First-principles data

crystal & space group & functional & remark & result \\
\hline
gamma-Ni31Si12 & - & optB88-vdW//rev-vdW-DF2 & - & enthalpy of formation at 298 K (harmonic approximation) -0.420 eV atom⁻¹ \\
tetragonal Nb4N3 & - & rev-vdW-DF2 & not checked against measurements & ΔHf(298 K) from Nb(s) and N2(g, 1 bar), harmonic approximation -1.137 eV atom⁻¹ \\
monoclinic niobium bromide NbBr4 & C2/m & RPBE//rev-vdW-DF2 & not checked against measurements & ΔHf(298 K) from Nb(s) and Br2(g, 1 bar), harmonic approximation -0.855 eV atom⁻¹ \\
anti-CdI2-type Ti2O & P-3m1 & rev-vdW-DF2 & not checked against measurements & ΔHf(298 K) from Ti(s) and O2(g, 1 bar), harmonic approximation -1.933 eV atom⁻¹ \\
Ta2O5 & C2/m & RPBE//rev-vdW-DF2 & not checked against measurements; has imaginary modes & ΔHf(298 K) from Ta(s) and O2(g, 1 bar), harmonic approximation -2.668 eV atom⁻¹ \\
monoclinic palladium phosphide Pd6P & P2_1/c & optB88-vdW//rev-vdW-DF2 & not checked against measurements; counts from a falsely ferromagnetic state of an element & harmonic formation enthalpy at 298 K relative to solid Pd and black P -0.280 eV atom⁻¹ \\
C54 TiSi2 & Fddd & optB88-vdW//rev-vdW-DF2 & - & enthalpy of formation at 298 K (harmonic approximation) -0.436 eV atom⁻¹ \\
hexagonal rhodium boride RhB & P6_3/mmc & rev-vdW-DF2 & not checked against measurements & enthalpy of formation at 298 K (harmonic approximation) -0.394 eV atom⁻¹ \\
beta-PtO2 & Pnnm & RPBE//rev-vdW-DF2 & not checked against measurements & ΔHf(298 K) from Pt(s) and O2(g, 1 bar), harmonic approximation -0.277 eV atom⁻¹ \\
Hf5Al3 & P63/mcm & optB88-vdW//rev-vdW-DF2 & has imaginary modes & enthalpy of formation at 298 K (harmonic approximation) -0.284 eV atom⁻¹ \\
delta-WO3 & - & r2SCAN+rVV10//rev-vdW-DF2 & not checked against measurements; has imaginary modes & ΔHf(298 K) from W(s) and O2(g, 1 bar), harmonic approximation -2.317 eV atom⁻¹ \\
monoclinic Co2Al9 intermetallic & P2_1/c & r2SCAN+rVV10//rev-vdW-DF2 & - & enthalpy of formation at 298 K (harmonic approximation) -0.281 eV atom⁻¹ \\
skutterudite CoP3 & - & rev-vdW-DF2 & not checked against measurements & harmonic formation enthalpy at 298 K relative to solid Co and black P -0.534 eV atom⁻¹ \\
rock-salt TiC & - & optB88-vdW//rev-vdW-DF2 & not checked against measurements & enthalpy of formation at 298 K (harmonic approximation) -0.961 eV atom⁻¹ \\
Ti7P4 & C2/m & optB88-vdW//rev-vdW-DF2 & not checked against measurements & harmonic formation enthalpy at 298 K relative to solid Ti and black P -1.141 eV atom⁻¹ \\
3C-SiC & F-43m & r2SCAN+rVV10//rev-vdW-DF2 & not checked against measurements & enthalpy of formation at 298 K (harmonic approximation) -0.331 eV atom⁻¹ \\
CdCl2-type NiI2 & R-3m & optB88-vdW//rev-vdW-DF2 & not checked against measurements; open d shells are described poorly without a U & ΔHf(298 K) from Ni(s) and I2(g, 1 bar), harmonic approximation -0.442 eV atom⁻¹ \\
orthorhombic NiAl3 intermetallic & Pnma & RPBE//rev-vdW-DF2 & - & enthalpy of formation at 298 K (harmonic approximation) -0.394 eV atom⁻¹ \\
rock-salt VN & - & r2SCAN+rVV10//rev-vdW-DF2 & not checked against measurements; has imaginary modes & ΔHf(298 K) from V(s) and N2(g, 1 bar), harmonic approximation -1.234 eV atom⁻¹ \\
B20 CoSi & P2_13 & RPBE//rev-vdW-DF2 & - & enthalpy of formation at 298 K (harmonic approximation) -0.552 eV atom⁻¹ \\
orthorhombic RuB2 & - & r2SCAN+rVV10//rev-vdW-DF2 & not checked against measurements; has imaginary modes & enthalpy of formation at 298 K (harmonic approximation) -0.323 eV atom⁻¹ \\
cubic copper silicide Cu15Si4 & I-43d & RPBE//rev-vdW-DF2 & - & enthalpy of formation at 298 K (harmonic approximation) -0.066 eV atom⁻¹ \\
tetragonal titanium phosphide Ti3P & P4_2/n & rev-vdW-DF2 & not checked against measurements & harmonic formation enthalpy at 298 K relative to solid Ti and black P -0.884 eV atom⁻¹ \\
β-RuP4 & P-1 & r2SCAN+rVV10//rev-vdW-DF2 & not checked against measurements & harmonic formation enthalpy at 298 K relative to solid Ru and black P -0.536 eV atom⁻¹ \\